First-principles data

r2SCAN+D3(BJ) gives a neutral Va$_\text{P}$ center (site 3 of 4) in P (elemental phosphorus) (Amm2) (calculated in a cell of 24 atoms) a total spin magnetic moment of the cell of 1 μ_B and a maximum local spin moment of 0.280 μ_B.
DFT (LDA) predicts that a Fe$_\text{In}$ center in delafossite silver indium oxide (substitution level 1/7) has a total spin magnetic moment of the cell of 4.926 μ_B and a maximum local spin moment of 3.807 μ_B.
r2SCAN+rVV10 gives a Fe$_\text{Si}$ center in akimotoite (magnesium metasilicate) (12.5% Fe-doped) (remark: doubtful: the run may have ended in a false, metastable or unconverged electronic or spin state) a total spin magnetic moment of the cell of 4 μ_B and a maximum local spin moment of 3.357 μ_B.
DFT (LDA) predicts that an Au$_\text{Si}$ center in cubic perovskite strontium metasilicate (substitution level 1/8) has a total spin magnetic moment of the cell of 0.998 μ_B and a maximum local spin moment of 0.468 μ_B.
r2SCAN+rVV10 gives a neutral He interstitial in CsCr5S8 (C2/m) (28-atom cell) (remark: not the ground state) a total spin magnetic moment of the cell of 30 μ_B and a maximum local spin moment of 2.931 μ_B.
TASK gives Fe substituting for Cu (site 1 of 3) in gamma-CuMoO4 (P-1) (1 in 6) (remark: doubtful) a total spin magnetic moment of the cell of 7.035 μ_B and a maximum local spin moment of 4.188 μ_B.
r2SCAN+rVV10 predicts that a Pd$_\text{Si}$ center in β-cristobalite silicon(IV) oxide (I$\bar{4}$2d) (substitution level 1/16) has a total spin magnetic moment of the cell of 2 μ_B and a maximum local spin moment of 0.834 μ_B.
DFT-r2SCAN predicts that a Cd$_\text{In}$ center in NaAg$_2$InCl$_6$ (R3) (25% Cd-doped) (remark: doubtful) has a total spin magnetic moment of the cell of 0.249 μ_B and a maximum local spin moment of 0.035 μ_B.